First-principles data

r²SCAN+rVV10 gives Bi1 Cl7 Tl4 in C2/m an effective hole mass parallel to b of 0.92 m₀, a hole mass 12° off the ab-plane normal of 1.8 m₀ and a mh at 12° to [100] of 4.0 m₀. r²SCAN+rVV10 predicts that At1 Gd1 Te1 in Pmmn has an a-axis hole effective mass of 0.36 m₀, an effective hole mass parallel to b of 0.65 m₀ and a c-axis hole effective mass of 3.1 m₀. r²SCAN+rVV10 predicts that Ac1 Nd2 Te6 Tl3 in C2/m has a hole mass 4° off the ab-plane normal of 0.22 m₀ and an effective mass of holes in the plane normal to that direction of 0.27 m₀. r²SCAN+rVV10 predicts that C10H12I8N2Te in C2/c has an effective hole mass parallel to b of 0.69 m₀, a hole effective mass along [101] of 0.91 m₀ and a hole effective mass along a direction 13° from [10−1] of 21 m₀. r2SCAN meta-GGA gives Ga2 O14 P4 Sr1 in P-1 an effective mass of holes at 22° to the bc-plane normal of 3.7 m₀, a hole effective mass along a direction 5° from [11−1] of 4.3 m₀ and a hole effective mass along a direction 5° from [011] of 15 m₀. r2SCAN meta-GGA gives Cs3 Dy1 Nd2 O6 in C2/m a hole effective mass at 19 degrees from the crystallographic c direction of 2.2 m₀, an effective mass of holes at 19° to the bc-plane normal of 2.9 m₀ and an effective hole mass parallel to b of 4.1 m₀. r²SCAN+U gives UNb2O6 in C2/m an effective hole mass parallel to b of 2.6 m₀ and a mh at 5° to [100] of 8.9 m₀. r²SCAN+rVV10 predicts that O2 Rb3 Tl1 in Pmmn has an a-axis hole effective mass of 1.5 m₀, an effective hole mass parallel to b of 26 m₀ and a c-axis hole effective mass of 32 m₀. r2SCAN meta-GGA gives C1 N2 O2 Tm1 Y1 in P3m1 a hole effective mass in the ab plane of 2.8 m₀ and a c-axis hole effective mass of 3.6 m₀. r²SCAN+rVV10 predicts that Al1 Ba3 P3 in P2_1/c has an effective hole mass parallel to b of 2.0 m₀, a hole mass 14° off the ab-plane normal of 2.9 m₀ and a mh at 14° to [100] of 3.7 m₀. r²SCAN+rVV10 gives TlAgScBr6 in C2 a hole effective mass along a direction 8° from [101] of 1.2 m₀, a hole effective mass along a direction 4° from [10−1] of 3.4 m₀ and an effective hole mass parallel to b of 4.1 m₀. r2SCAN meta-GGA gives CN in Pnnm an effective hole mass parallel to b of 0.39 m₀, an a-axis hole effective mass of 0.61 m₀ and a c-axis hole effective mass of 1.6 m₀. r²SCAN+U predicts that Na4CoTeO6 in P2/c has a hole effective mass along a direction 11° from [101] of 8.5 m₀, a hole effective mass along a direction 9° from [10−1] of 27 m₀ and an effective hole mass parallel to b of 28 m₀. r2SCAN meta-GGA gives Ag1 Na1 O1 in I4/mmm a hole effective mass in the ab plane of 7.6 m₀ and a c-axis hole effective mass of 2.6 m₀. r2SCAN meta-GGA gives LuAgS2 in I41/amd a hole effective mass in the ab plane of 0.40 m₀ and a c-axis hole effective mass of 2.9 m₀. r²SCAN+rVV10 gives Br6 In2 Na1 Np1 in R3 a c-axis hole effective mass of 20 m₀.